Computed values

Q: What does DFT-PBEsol give for HfZr2O6 (P-3m1)?
A: The volume is 10.7 Å³/atom.

Q: What does DFT-r2SCAN give for W2MoO9 (Cmmm)?
A: The volume is 14.9 Å³/atom.